Calculated properties

With rev-vdW-DF2, we obtain for CH3N(a) → CH3(a) + N(a) on the Si-terminated (10-12) face of NbSi2 (remark: not checked against measurements; the surface itself rearranges) a reaction energy at infinite separation of the adsorbed species of -0.33 eV. Calculations on the gas-phase dissociative ionization e⁻ + MoO(acac) → MoO⁺ + acac + 2 e⁻ (acac: acetylacetonato) with r2SCAN-D4//ωB97X-D3(BJ) (remark: not checked against measurements; a ground state's spin is unsure) yield a thermochemical threshold at 0 K of 12.70 eV. Calculations on the reaction Rh(C2H4)2Cp(g) + 5 (CH3)2NNH2(g) → Rh(s) + 5 CH3NCH2(g) + 2 C2H4(g) + 5 HCN(g) + 15/2 H2(g) with CCSD(T) with measured sublimation enthalpies yield a heat of reaction at 298 K (ΔH) of 5.47 eV. With CCSD(T)//PBE0-D3(BJ), we obtain for the gas-phase reaction YMe3 + H2O → YMe2(OH) + CH4 (remark: not checked against measurements; the reactants first form a complex; the barrier from the reactants' complex may be much higher) a single-step enthalpy of the transition state relative to separated reactants at 298 K of -96.0 kJ/mol. Calculations on the gas-phase reaction Co(tmeda)Cl2 + Si2H6 → CoH(tmeda)Cl + SiH3SiH2Cl (tmeda: tetramethylethylenediamine) with transition-state theory with Eckart tunneling on PW6B95-D3(BJ)//ωB97X-D3(BJ) (remark: not checked against measurements) yield a log10 k_HPL at 100 °C (k in cm³/molecule/s) of -27.8, a log10 k_HPL at 200 °C (k in cm³/molecule/s) of -25.1, a log10 k_HPL at 300 °C (k in cm³/molecule/s) of -23.4 and a log10 k_HPL at 400 °C (k in cm³/molecule/s) of -22.1. Calculations on a Ga atom (neighbours O at 1.87, 1.93, 1.98 and 2.02 Å; H at 1.79 Å; nearest metal Ga at 2.83 Å; 1.74 Å from the defect) at an O vacancy holding one H (charge 0; as H on metal; the missing O was bonded to 3 Ga; nearest metals Ga at 1.7 Å, Ga at 1.7 Å, Ga at 2.0 Å, Ga at 3.3 Å and Zn at 3.4 Å) in amorphous Ga-Zn oxide (Ga:Zn = 2:1) with r2SCAN (remark: a learned potential made the glass; this form is never the stable one in HSE06) yield a s-orbital spin population in the atom's PAW sphere of 0.005 electrons, an atomic p spin population (PAW sphere) of 0.011 electrons and a net spin of d character in the atom's projector augmented-wave sphere of 0.010 electrons. Calculations on Ta (Im-3m) (under [110] uniaxial compressive stress) with r2SCAN (remark: not checked against measurements) yield an ideal strength in compression (first peak of true stress vs. strain) of 12.9 GPa, a nominal compressive strain at the stress maximum of 11.2 % and an ideal strength to Young's modulus ratio of 0.072. With r2SCAN + transition-state theory with a kT/h prefactor, we obtain for a regular O atom near the interface of amorphous Al2O3 on amorphous InGa3Zn2O8 (4.0 Å into the amorphous InGa3Zn2O8 from interface 1, total charge +1, reaction: O-H → H on another O, sought towards the channel's middle) (remark: one path at one site in one model; the products have a lower arrangement; not checked against measurements) a log10(k_rev/s⁻¹) with zero-point energy correction at 125 °C of 7.6 and a log10(k_rev/s⁻¹) with zero-point energy correction at 400 °C of 10.0. Calculations on a Ru atom (bonded to 10 C) of intact adsorbed Ru(EtCp)2 on bare Ru(0001) slab (surface coverage 0.99 nm⁻²) with r2SCAN ΔSCF on r2SCAN+rVV10 geometries (remark: not checked against measurements; at best metastable, as a reacted form is lower; less sure for a transition metal in a compound) yield an initial-state part of the Ru 3d5/2 shift (relative to Ru bonded to 10 C in gaseous Ru(EtCp)2, after adding the adsorbate-free surface's work function) of 2.16 eV. With transition-state theory on r2SCAN+rVV10, we obtain for the reaction Hf(NMe2)4 → C8H23HfN4* + H* (by C-H scission, on the surface's metal atoms; Hf(NMe2)4 = tetrakis(dimethylamido)hafnium) at a full inhibitor layer of butanethiol (bound by BuSH → C4H9S* + ½ H2; 5.6 per nm²), less one molecule per cell, on bare TiN(100) (1.78 nm² cell, gas at 10 Pa) (remark: not checked against measurements; from a constrained structure, not a true saddle; its electronic state is in doubt; the reference layer relaxed to a lower form; with estimated vibrations) a log10 of the prefactor of the reaction from the adsorbed state in s⁻¹ at 250 °C of 7.8 and a log10 of the rate constant from the adsorbed state in s⁻¹ at 250 °C of -23.4. With r2SCAN + transition-state theory, we obtain for H_i in a-In-Ga-O (In:Ga = 1:2) (structure 4, 180 atoms per cell) (remark: a learned potential made the glass; not checked against measurements) a ratio of proton to deuteron diffusion coefficients at 100 °C of 2.6, a ratio of proton to deuteron diffusion coefficients at 200 °C of 2.0, a ratio of proton to deuteron diffusion coefficients at 300 °C of 1.8 and a ratio of proton to deuteron diffusion coefficients at 400 °C of 1.6. With HSE06 on r2SCAN+rVV10 geometries, we obtain for the tetragonal polymorph of Hf0.5Zr0.5O2 (P42/nmc) (cell and ions relaxed to zero stress, single Hf16Zr16O64 SQS cell) (remark: not checked against measurements) a HOMO energy relative to the polar Pca2_1 phase, anion-aligned of -0.20 eV and a ΔEC relative to the polar Pca21 phase (aligned at the anions) of 0.03 eV.